With PET-OMAD-S (machine-learned potential), we obtain for tetragonal BaAl2AgSi (space group I4mm) (remark: without LO-TO splitting) a top zone-centre optical mode of 305 1/cm.